DFT results

Within r2SCAN meta-GGA, a hafnium monovacancy (VHf) in HfO2 (Pca2_1, No. 29) (N↑ − N↓ equivalent to 0 μB at q = -2 and 1 μB at q = -3, higher-lying local minimum at q = -3) (remark: one charge is never the lowest (negative U)) is found to have a mass-weighted displacement ΔQ between charge states -2 and -3 of 5.75 amu^½ Å and a ΔR_max between charge states -2 and -3 of 1.02 Å. Within r2SCAN meta-GGA, antimony at the silicon position (SbSi) in β-N4Si3 (total magnetization (μB): 0 for q = -1, 1 for q = -2) (remark: it has rearranged away from the named sites) is found to have a mass-weighted displacement ΔQ between charge states -1 and -2 of 2.35 amu^½ Å and a ΔR_max between charge states -1 and -2 of 0.18 Å. Within HSE06 hybrid DFT, As on Si's site next to a vacancy of O in alpha-quartz SiO2 (P3221) (net spin 1 μB at charge +2 and 0 μB at charge +1, in a metastable form at charge +1) (remark: it has rearranged away from the named sites; an unsure charge correction) is found to have a mass-weighted displacement ΔQ between charge states +2 and +1 of 2.66 amu^½ Å and a ΔR_max between charge states +2 and +1 of 0.17 Å. Within HISS, fluorine at the carbon position (FC) in 4H-CSi (P6_3mc, No. 186) (C_h site, net magnetic moment 1 μB at q = 0 and 0 μB at q = -1, not the lowest-energy form but a metastable one at q = 0) is found to have a mass-weighted displacement ΔQ between charge states 0 and -1 of 1.11 amu^½ Å and a ΔR_max between charge states 0 and -1 of 0.14 Å. Within r2SCAN meta-GGA, the aluminum–vacancy pair (VSi–AlSi) in diamond cubic Si (total magnetization (μB): 0 for q = +1, 1 for q = 0) is found to have a mass-weighted displacement ΔQ between charge states +1 and 0 of 0.51 amu^½ Å and a ΔR_max between charge states +1 and 0 of 0.03 Å.